{"formula": "bare Si(100), with buckled dimers (p(2×2))", "case": "Cl atom (bonded to Si of the surface) of reacted MoO2Cl2 (split into ClMoO2 (on Si) and Cl (on Si)), coverage 0.85 per nm²", "xc": "r2SCAN+rVV10", "remark": "other products may be lower", "bond length Cl-Si (to the surface) [Å]": 2.08, "height above the adsorbate-free surface's top heavy atom [Å]": 1.6}
{"formula": "adsorbate-free Au(111)", "case": "Cl atom (in ClH2Si; bonded to Si) of the adsorbed product of the step SiH2Cl2 → SiH2Cl* + Cl*, coverage 0.86 × 10¹⁴ cm⁻²", "xc": "r2SCAN+rVV10", "remark": "the real surface's full reconstruction is left out; the product may have lower forms", "bond length Cl-Si [Å]": 2.08, "height above the adsorbate-free surface's top heavy atom [Å]": 3.1}